Calculated properties

tin arsenide (SnAs) in No. 107, lattice parameters set to SnP values by DFT (PBEsol) => ρλ perpendicular to the c-axis 8.909 10⁻¹⁶ Ω m², (ρλ)_c 37.79 10⁻¹⁶ Ω m²
CdPb in No. 123 by DFT (PBEsol) (remark: doubtful: the cell and its end members may not have kept one structure) => alloy formation energy referenced to the Fm-3m phases of lead and cadmium 62.86 meV per atom
W2Mo in No. 164 by DFT (PBEsol) => lowest zone-center optical phonon frequency (negative if imaginary) 158.9 1/cm, ρab (phonon-limited, 300 K) 5.372 μΩ-cm, phonon contribution to the c-axis resistivity at 300 K 5.219 μΩ-cm, electron-phonon coupling constant λ 0.324, conduction-electron mean free path at 300 K 15.39 nm
TaNbC in No. 156, (1,1) superlattice by DFT (PBEsol) => vt (polycrystal) 3.299 km/s, Debye temperature derived from elastic moduli 457.5 K
defect chalcopyrite zinc thiogallate by DFT (PBEsol) => hole conductivity effective mass (directional harmonic mean) 0.435 m_0, GH 30.56 GPa, Young's modulus E in the Hill approximation 75.73 GPa, elastic constant C11 70.99 GPa, elastic constant C12 33.79 GPa
In2GaN3 in No. 164 by DFT (PBEsol) => density ρ 8.206 g cm⁻³, mean NN distance 2.234 Å, unit-cell edge length a 3.189 Å, lattice constant c 7.842 Å, ⟨dNN⟩ (In site, 6-fold coordination) 2.302 Å
TiAgPt2 in No. 187 by DFT (PBEsol) (remark: without LO-TO splitting) => ω_max(Γ) 303 1/cm
blue gold (AuIn2) by DFT (PBE) => N(E) within ~0.2 eV of EF 0.351 states/eV per atom, average Fermi velocity 11.51 10⁵ m/s, GH 18.00 GPa, Young's modulus E in the Hill approximation 48.49 GPa, elastic constant C11 74.61 GPa, elastic constant C12 42.10 GPa